{"formula": "short-circuited capacitor of (100)-oriented tetragonal Hf0.5Zr0.5O2 (space group P42/nmc) with (110)-oriented tungsten electrodes", "case": "8 cation planes thick, ordered alloy, clamped to the polar phase's lattice, pseudocubic indices, fourfold axis in the plane along the polar phase's long axis, bcc W strained to fit the film, abrupt single-domain model, planes counted from an interface, mean of both sides", "xc": "r2SCAN+rVV10", "remark": "not checked against measurements", "plane-resolved DOS at E = E_F in cation plane no. 1 [per eV per cation]": 0.18, "plane-resolved DOS at E = E_F in cation plane no. 2 [per eV per cation]": 0.013, "plane-resolved DOS at E = E_F in cation plane no. 3 [per eV per cation]": 0.000825, "plane-resolved DOS at E = E_F in cation plane no. 4 [per eV per cation]": 7.3e-05}